Calculations on a sheet of MoS2 (two layers, parallel, S over a hollow) with LAK (remark: doubtful) yield an IP of 5.57 eV.
With PBE+D3(BJ), we obtain for a nanosheet of PtSeTe (two monolayers stacked with a 180° twist, tellurium above selenium) (remark: doubtful) an IP of 5.48 eV.
Calculations on a nanosheet of WS2 with LAK yield an IP of 5.89 eV.
Calculations on a nanosheet of TiSe2 (180°-twisted bilayer, Se-on-Se stacking) with PBE+D3(BJ) yield an IP of 5.96 eV.